| compound | symmetry | system | functional | remark | result |
|---|---|---|---|---|---|
| ordered Ga0.875Al0.125As | R3, rhombohedral | - | r²SCAN | - | calculated HOMO-LUMO gap 0.000 eV |
| thortveitite-type dicalcium diarsenate | C2/m, monoclinic | sulfur incorporated on the oxygen sublattice (site 1 of 3), 1/21 substitution | r2SCAN+D3(BJ) | doubtful: the cell's symmetry or starting geometry may have kept it from a lower structure | substitution energy E_sub 3.32 eV |
| WMn4Ru | F-43m, cubic | - | PBEsol+DMFT | - | largest long-lived d-shell local moment in the paramagnetic state 0.429 Bohr magnetons; largest equal-time local magnetic moment of any d shell 2.030 Bohr magnetons |
| B2 PdCu | Pm-3m | - | AM05 | - | density of states within about 0.4 eV of the Fermi energy 1.070 states/eV per atom |